Calculated properties

rev-vdW-DF2//r2SCAN+rVV10 predicts that the reaction Mn* + 2 Cl* + dmpe(g) → Mn vacancy + MnCl2(dmpe)(g) (dmpe = 1,2-bis(dimethylphosphino)ethane) at a top Mn atom (originally bonded to 5 Cl) on MnCl₂(10-14) (in-plane supercell area: 1.58 nm2) (remark: not checked against measurements) has an overall reaction energy, normalised to the number of atoms removed of 0.56 eV.
optB88-vdW on rev-vdW-DF2 geometries predicts that an ordered monolayer of the phosphonic acid C10H6F17O3P (R-PO(OH)2 → RPO3H* + ½ H2, R = 1H,1H,2H,2H-perfluorodecyl) on (111) face of bare palladium (3.81 × 10¹⁴ molecules/cm², 1 per cell) (remark: not checked against measurements; r2SCAN+rVV10's magnetism here may be an artefact) has an energy change per molecule on reaction of the gas with the uncoated surface (negative if energy is released) of -2.22 eV.
BEEF-vdW on rev-vdW-DF2 geometries gives an ordered monolayer of the alcohol C8H18O (R-OH → RO* + H*, R = octyl, H* on a surface anion) on clean MgO(100) (3.79 × 10¹⁴ molecules/cm², 1 per cell) (remark: not checked against measurements; protons moved, so the layer isn't quite the equation's product) an energy change per molecule on reaction of the gas with the uncoated surface (negative if energy is released) of -0.96 eV.
ωB97M-V//r2SCAN+rVV10 with a CCSD(T) cluster correction predicts that the ligand transfer F* + AlCl2(CH3) → Cl* + AlFCl(CH3), which hands Cl to a top Si atom (originally bonded to 3 N and 1 F) on β-Si₃N₄(0001) surface terminated with 6.0 F and 6.0 NH per nm² (in-plane supercell area: 1.50 nm2) (remark: r2SCAN+rVV10 missed its lab check on barriers; a higher saddle may lie on the way; a lower path may exist) has a reaction barrier with respect to the adsorbed reactant of 1.64 eV, a transition state energy with respect to the separated reactants of 0.70 eV and an activation energy of the reverse reaction, measured from the adsorbed products of 1.31 eV.